DFT results

compound  space group  theory  result
ScZr4TiSi4  P4/m, No. 83  r2SCAN  formation energy per atom -0.88 eV/atom
YIrAs  I41md  r2SCAN  mean atomic volume 20.1 Å³ per atom
YAuOS  P2221, No. 17  r2SCAN  Y 4d PDOS per atom integrated over occupied states 1.3; Y 4d-band center vs. VBM (occupied states) -3.64 eV; Au 5d PDOS per atom integrated over occupied states 9.5; Au 5d-band center vs. VBM (occupied states) -2.95 eV; O 2p PDOS per atom integrated over occupied states 4.9; O 2p-band center vs. VBM (occupied states) -3.50 eV
low-temperature 4H-SrMnO3  -  r2SCAN+U  mean atoms-in-molecules (AIM) charge on Sr 1.65 e; mean atoms-in-molecules (AIM) charge on Mn 1.97 e; mean atoms-in-molecules (AIM) charge on O -1.21 e
Eu2PtSi3  P6/mmm, No. 191  r2SCAN  mean atomic volume 21.3 Å³ per atom
CoCrS3  P21/m, No. 11  r2SCAN  stiffness coefficient c11 158 GPa; stiffness coefficient c12 49.1 GPa; stiffness coefficient c13 43.5 GPa; stiffness coefficient c22 199 GPa; stiffness coefficient c23 46.5 GPa; stiffness coefficient c33 119 GPa
Sc2IrPt3Si4  P-4m2, No. 115  r2SCAN  incompressibility 187 GPa
Y8RhPd2  C2/m  r2SCAN  μ_0M 0.019 T; spin polarisation at the Fermi level 1 %
BaBiO3  R-3  r2SCAN  g(E_F) 0.048 per eV per atom
h-TmFeO3  -  r2SCAN+U  Fe–O nearest-neighbor distance 1.92 Å; Tm–O nearest-neighbor distance 2.22 Å
CaIrSn5  P4/mmm, No. 123  r2SCAN  mean atomic volume 24.4 Å³ per atom
vacancy-ordered double perovskite Rb2TeBr6  Fm-3m  r2SCAN+rVV10 shifted to the HSE06 gap  zero-frequency electronic refractive index 2.20; high-frequency relative permittivity 4.83; n(589 nm) 2.42; direct absorption edge (α = 1 μm⁻¹) 2.76 eV; calculated energy difference ΔE (absorption onset minus band gap) 0.34 eV; direct absorption edge (α = 10 μm⁻¹) 2.88 eV